Simulation summary

| Formula | Space group | Case | Theory | Remark | Result |
|---|---|---|---|---|---|
| gaseous MoF(OH) | - | name: fluoro(hydroxo)molybdenum | B2GP-PLYP-D3(BJ)//ωB97X-D3(BJ) | not checked against measurements; spin-contaminated | EA_vert 0.73 eV |
| GaInO<sub>4</sub>Zn | P2/m | V<sub>O</sub>–Zn<sub>Ga</sub> center, ordered cations, at the O site with nearest neighbours 2 Ga + 2 Zn (d<sub>avg</sub> = 1.99 Å), spin moment 1 μB in the 0 charge state and 0 μB in the -1 charge state | HISS | one charge is never the lowest (negative U); such barriers missed their lab check, and real ones can be far lower | classical electron-capture energy barrier from the crossing of the configuration-coordinate curves, initial charge 0 0.12 eV; E<sub>b</sub> (Marcus), electron capture, q = 0 0.12 eV; classical hole-capture energy barrier from the crossing of the configuration-coordinate curves, initial charge -1 1.08 eV; Marcus barrier for valence-band hole capture by the -1 charge state 1.13 eV |
| stack of amorphous SiO2 on rutile SnO2(101) | - | at interface 1 | HISS | one small model of the interface; the same calculation in HSE06 missed its lab check | valence band offset (VBM of rutile SnO2 less that of amorphous SiO2) -0.22 eV; conduction band offset (CBM of amorphous SiO2 less that of rutile SnO2) 4.72 eV |
| the gas-phase dissociation SiClI3⁻ → SiI3 + Cl⁻ | - | - | ωB97M-V//ωB97X-D3(BJ) | not checked against measurements | 0 K dissociation energy 2.44 eV |
| HfSiO4 | I41/amd | N on O's site next to P on Si's site, charge -2, Cs symmetry, local vibrational mode: the 2nd highest of 3, in a phonon gap | r2SCAN | its lab check passed, but had no case like this | ω<sub>harm</sub> 784 1/cm |
| free-standing HfO<sub>2</sub> slab (parent phase: polar orthorhombic Pca21, orientation: (001), cation layers: 6) | - | clean slab at -3% equibiaxial strain, polar axis along [001], surfaces named for the initial (as-cut) polarization direction | r2SCAN+rVV10 | not checked against measurements; the film left that phase as it relaxed, and what it became depends on the search | surface excess stress per side of the slab, parallel to the 4.86 Å cell axis (negative if compressive) 7.90 N/m; surface excess stress per side of the slab, at right angles to the 4.86 Å cell axis (negative if compressive) 13.80 N/m; magnitude of the shear component of the excess stress per face along the 4.86 Å axis 1.60 N/m |
| clean (110) surface of molybdenum | - | surface Mo atom (bonded to H and 10 Mo, and to Si of the adsorbate; 0.1 Å above the adsorbate-free surface's top heavy atom; one of 2 alike) beside intact adsorbed SiH3(NiPr2), adsorbate coverage of 0.89 per nm² | r2SCAN ΔSCF on r2SCAN+rVV10 geometries | its lab check passed, but had no case like this; at best metastable, as a reacted form is lower | Mo 3d5/2 BE (vs. E<sub>F</sub>, one-point calibration to experiment) 227.64 eV; Mo 3d5/2 chemical shift referenced to the substrate's own Mo 3d5/2 line -0.26 eV; initial-state part of BE(Mo 3d5/2) − BE(substrate Mo 3d5/2) -0.21 eV; core-hole screening contribution to the Mo 3d5/2 BE shift relative to the substrate signal -0.05 eV |
| non-crystalline In–Ga–Zn oxide with [In]:[Ga]:[Zn] = 2:3:1 | - | O atom (bonded to 4 In at 2.10 to 2.31 Å), non-defective cell, melt-quench realization 2 | HSE06 on r2SCAN geometries | such values missed their lab check; a learned potential made the glass; the sign means little, as η is near 1 | ¹⁷O NMR quadrupolar coupling parameter C_Q -2.54 MHz |
| Sb adatom on a freestanding 1T-phase SnSe<sub>2</sub> monolayer | - | - | r2SCAN+rVV10 | such values missed their lab check | trap level E<sub>t</sub> − E<sub>v</sub> (2+/+) -0.14 eV; trap depth E<sub>c</sub> − E<sub>t</sub> (2+/+) 1.25 eV; ε(+2/+1) vs. vacuum -6.48 eV |
| gas-phase reaction GeMe3(hmds) → GeMe3 + hmds | - | hmds: bis(trimethylsilyl)amido | r2SCAN-D4//PBE0-D3(BJ) | not checked against measurements | bond dissociation enthalpy at 298 K 348.4 kJ mol⁻¹ |
| reaction Al(acac)* → Al* + acac* on Al/Co-terminated CoAl(110) | - | acac: acetylacetonate | harmonic transition-state theory on optB88-vdW//rev-vdW-DF2 | the same calculation in rev-vdW-DF2 missed its lab check on barriers | decadic logarithm of the forward rate coefficient in s⁻¹ at 200 °C -6.0; decadic logarithm of the forward rate coefficient in s⁻¹ at 300 °C -2.7; decadic logarithm of the forward rate coefficient in s⁻¹ at 400 °C -0.5; log10 k<sub>b</sub> (s⁻¹ per site, unit coverages) at 300 °C 8.2 |
| gas-phase dissociative ionization e⁻ + In(O)Me → InMe + O⁺ + 2 e⁻ | - | - | PBE0-D3(BJ)//ωB97X-D3(BJ) | not checked against measurements | thermochemical onset at 0 K 17.12 eV |
| non-crystalline In–Ga–Zn oxide with [In]:[Ga]:[Zn] = 1:1:2 | - | O atom (bonded to 1 In and 3 Zn; 2.06 Å from the defect) at an O vacancy (charge +2; the missing O was bonded to 2 In and 2 Zn; nearest metals Zn at 1.7 Å, In at 2.6 Å, Ga at 3.0 Å, Zn at 3.1 Å and Zn at 3.2 Å) | HSE06 on r2SCAN geometries | such values missed their lab check; a learned potential made the glass; includes a lasting rearrangement of the glass | ¹⁷O NMR quadrupolar coupling parameter C_Q 4.27 MHz |
| an isolated pair of neutral B and Pd atoms | - | lowest electronic state found, relative to the separate atoms | scalar-relativistic PBE0 | not checked against measurements | interatomic potential at 0.125 Å 10505.2 eV; interatomic potential at 0.15 Å 7616.7 eV; interatomic potential at 0.2 Å 4502.0 eV; interatomic potential at 0.25 Å 2871.5 eV; interatomic potential at 0.3 Å 1889.5 eV; interatomic potential at 0.35 Å 1283.6 eV |
| amorphous In-Ga-O with In:Ga = 1:1 | - | O atom (neighbours Ga at 1.87 Å (which has 4 O), In at 2.04 Å (4 O), In at 2.20 Å (4 O); 2.53 Å from the defect) at an O vacancy (charge 0; the missing O was bonded to 3 In; nearest metals In at 1.8 Å, In at 2.0 Å, In at 2.0 Å, Ga at 3.2 Å and In at 3.6 Å) | r2SCAN | not checked against measurements; a learned potential made the glass; with the core hole its sign may differ | initial-state oxygen 1s core-electron binding energy minus its mean value in the film without defects -0.15 eV; initial-state chemical shift of the O 1s XPS binding energy from the same atom's defect-free value 0.31 eV |
| the reaction Sc(C2H5)I2* → ScI2* + C2H5* on Al/Sc-terminated Al3Sc(111) | - | - | RPBE//rev-vdW-DF2 | - | reaction barrier measured from the adsorbed reactant 0.60 eV |
| non-crystalline SiO<sub>2</sub> with free OH at an areal density of 1.4 nm⁻² | - | etch step (*O)SiF3 + HF(g) + H2O(g) → *OH + H2O(g) + SiF4(g) (HF breaking the last Si-O back bond, with H2O as the proton's relay; once the site has reacted with 2 HF), reacting Si initially has nearest neighbors F at 1.56, 1.57 and 1.58 Å and O at 1.59 Å and loses its bond to the one at 1.59 Å, 1.45 nm² cell | HSE06-D3(BJ)//r2SCAN+rVV10 | one patch of a glass that a learned potential made; one site of one small amorphous model; the surface is metastable, as it has a lower form | calculated pre-reaction bandgap of the thin slab with surface states 7.06 eV; highest occupied orbital energy of the initial slab on the absolute vacuum scale -9.25 eV; lowest unoccupied level of the slab relative to the vacuum level before reaction -2.19 eV; calculated thin-slab band gap including surface states after the reaction step and removal of any gaseous product 7.05 eV; slab HOMO energy vs. vacuum after reaction, with any gas-phase product removed -8.96 eV; lowest unoccupied eigenvalue of the reacted slab, referenced to the vacuum level, with no gas-phase products present -1.91 eV |
| non-crystalline In–Ga–Zn oxide with [In]:[Ga]:[Zn] = 1:4:1 | - | O atom (bonded to 3 Ga; 3.74 Å from the defect) at interstitial H (charge +1; as a hydroxyl; nearest metals Ga at 2.3 Å, Zn at 2.5 Å, Ga at 2.5 Å, Ga at 2.5 Å and Zn at 2.8 Å) | LAK on r2SCAN geometries | such values missed their lab check; a learned potential made the glass | ¹⁷O NMR quadrupolar coupling parameter C_Q 3.74 MHz |
| CH<sub>2</sub>CCHCCH<sub>2</sub> adsorbate on the Ni/Si-terminated NiSi(111) facet | - | - | rev-vdW-DF2 | this method missed its lab check | ΔE<sub>form</sub> (ref. CH<sub>4</sub>(g) and H<sub>2</sub>(g)) 4.55 eV |
| vitreous Hf<sub>2</sub>Si<sub>2</sub>O<sub>5</sub>N<sub>2</sub> | - | reaction Si-N + NH3 → Si-NH2 + H-N of one molecule with one Si-N bond, single site selected for low E<sub>TS</sub>, d(Si–N) = 1.78 Å, attacked Si bonded to 2 O + 2 N, leaving N to 1 Si + 3 Hf at θ = 98°, 112°, 136° from this bond | r2SCAN+rVV10 | a learned potential made the glass | calculated electronic gap of the cell at k = 0 before the gas molecule enters 3.23 eV; calculated zone-centre energy gap of the cell before the neighbouring molecule reacts 3.20 eV; calculated Γ-point band gap of the product supercell 3.38 eV |
| gaseous SnI3 | - | name: tin triiodide | ωB97M-V//ωB97X-D3(BJ) | not checked against measurements; probably a little low, as the bonds to iodine come out too short | EA_vert 3.15 eV; anion vertical electron detachment energy (VEDE) 4.08 eV |
| H-covered 4H-SiC(000-1) | - | neutral O atom on C's site, 0.98 nm² cell | rev-vdW-DF2//r2SCAN+rVV10 | r2SCAN+rVV10 missed its lab check; includes a rearrangement of the surface; other bonds change too | segregation energy from the fifth atomic layer to the top atomic layer (negative if favourable) -1.68 eV |
| clean W(110) vs. amorphous TiO<sub>2</sub> with 4.1 OH/nm² | - | initial uptake of tetrakis(dimethylamido)hafnium after the inhibitor (dimethylamino)trimethylsilane (100 Pa; a full layer wherever it stays), under 10 Pa of precursor | transition-state theory on rev-vdW-DF2//r2SCAN+rVV10 (no better than guessing on published processes) | this method missed its lab check on sticking probabilities; first steps on ideal surfaces, not a film's selectivity; one patch of a glass that a learned potential made; this approach missed its lab check on selectivity; uptake on TiO2 is rough; uptake on W(110) may be too high | log10 of the uptake rate ratio of W(110) to TiO<sub>2</sub> at 150 °C 8.6; log10 of the uptake rate ratio of W(110) to TiO<sub>2</sub> at 250 °C 6.8; log10 of the uptake rate ratio of W(110) to TiO<sub>2</sub> at 350 °C 5.6 |
| gaseous ZnMe(SiCl3) | - | name: methyl(trichlorosilyl)zinc | binary-encounter-Bethe (BEB) theory on Hartree-Fock orbitals with an ωB97M-V threshold | not checked against measurements | ionization rate constant K<sub>iz</sub> for Maxwellian electrons at T<sub>e</sub> = 2 eV 3.5e-16 m³/s; ionization rate constant K<sub>iz</sub> for Maxwellian electrons at T<sub>e</sub> = 3 eV 3.1e-15 m³/s; ionization rate constant K<sub>iz</sub> for Maxwellian electrons at T<sub>e</sub> = 5 eV 2.2e-14 m³/s; ionization rate constant K<sub>iz</sub> for Maxwellian electrons at T<sub>e</sub> = 10 eV 1.2e-13 m³/s |
| non-crystalline In–Ga–Zn oxide with [In]:[Ga]:[Zn] = 3:1:1 | - | O atom (bonded to 2 In and 2 Zn; to 2 In and 1 Zn without the defect; 2.55 Å from the defect) at an O vacancy holding one H (charge +1; as H on metal; the missing O was bonded to 1 In and 3 Zn; nearest metals Zn at 2.0 Å, Zn at 2.1 Å, Zn at 2.4 Å, In at 2.5 Å and In at 3.0 Å) | r2SCAN | not checked against measurements; a learned potential made the glass; without the cell's charged background, about 0.2 eV higher per unit of positive charge; with the core hole its sign may differ | initial-state oxygen 1s core-electron binding energy minus its mean value in the film without defects 0.27 eV; initial-state chemical shift of the O 1s XPS binding energy from the same atom's defect-free value 0.69 eV |
| hydrogenated amorphous silicon nitride (SiN:H) with 20% H (modelled as Si44N62H26) | - | one triplet O2 molecule | r2SCAN on r2SCAN+rVV10 geometries | not checked against measurements; the glass is a bond-switching model; the search can miss sites where the gas takes an electron or reacts | dissolution energy at the most favourable site (referenced to the free gas, negative for binding, 5-cell median) 0.21 eV |
| Al-terminated D022 Al3V(001) with a flat, clean surface | - | (1×1) surface cell | r2SCAN | - | Δd<sub>12</sub>/d<sub>12</sub> -2.3 % |
| IL-type (ilmenite) YScO<sub>3</sub> | - | no external stress | HSE06 on r2SCAN+rVV10 geometries | not checked against measurements; the ilmenite-type cell's phonons weren't tested | total energy with respect to the perovskite phase 170.2 meV per formula unit |
| gas-phase dissociative ionization e⁻ + RuMe2 → RuMe + CH3⁺ + 2 e⁻ | - | - | ωB97M-V//ωB97X-D3(BJ) | not checked against measurements | thermochemical onset at 0 K 12.04 eV |
| gaseous SiHF | - | name: fluorosilylene | binary-encounter-Bethe (BEB) theory on Hartree-Fock orbitals with an ωB97M-V threshold | not checked against measurements | electron kinetic energy at the ionisation cross-section peak (E<sub>peak</sub>) 72 eV |
| Zr5GaSn3 | P63/mcm | r2SCAN structure | HSE06 + Boltzmann transport with a constant mean free path | not checked against measurements | relative resistivity change in a transverse magnetic field (orbital effect, averaged over three axes, B times mean free path of 100 T nm) 4.1 %; relative resistivity change in a transverse magnetic field (orbital effect, averaged over three axes, B times mean free path of 1000 T nm) 80 %; orbital magnetoresistance with field parallel to current (average of three axes, B times mean free path = 100 T nm) 1.7 %; orbital magnetoresistance with field parallel to current (average of three axes, B times mean free path = 1000 T nm) 23 % |
| the gas-phase reaction As(NiPr2)3 → AsH(NiPr2)2 + iPrN=CMe2 | - | - | PBE0-D3(BJ) | - | absolute value of the TS imaginary frequency 592 1/cm; internuclear distance of the partially broken C-H bond in the activated complex 1.223 angstrom; internuclear distance of the partially broken As-N bond in the activated complex 2.290 angstrom; d<sub>TS</sub>(As-H), forming bond 1.920 angstrom |